Calculated properties

According to r²SCAN+rVV10, an interstitial C atom located within the sheet of suspended monolayer InSe (remark: the same atoms are lower as another defect; such values missed their lab check) has an E(+1/0) - E_VBM of 0.61 eV, an E_CBM - E(+1/0) of 1.47 eV, a (+1/0) transition level referenced to vacuum of -5.66 eV, an E(0/-1) - E_VBM of 1.46 eV, an E_CBM - E(0/-1) of 0.61 eV and a (0/-1) transition level referenced to vacuum of -4.81 eV.